According to r2SCAN, Sr₄Al₆O₁₂Te sodalite has a formation energy per atom of -3.23 eV/atom. According to r2SCAN+rVV10, Tb₁₀In₃Sb₃ in P6̄2m has a formation energy per atom of -0.85 eV/atom. At the r2SCAN level, Cr₄₇GeC₄₈ in P6̄2m (no spin) shows a formation energy per atom of 0.13 eV/atom. At the r2SCAN level, B2 LuZn in Pm3̄m shows a formation energy per atom of -0.38 eV/atom. At the r2SCAN+rVV10 level, InSb₄Te₇ in P3̄m1 shows a formation energy per atom of -0.17 eV/atom. According to r2SCAN, La₆Mg₆Pd₆H in P6̄ (no spin) has a formation energy per atom of -0.64 eV/atom. At the r2SCAN level, Mn3Al4 in I4/mmm (no spin) shows a formation energy per atom of -0.03 eV/atom. At the r2SCAN+rVV10 level, Ca₅Sb₂Te₂ in Cmce shows a formation energy per atom of -1.52 eV/atom.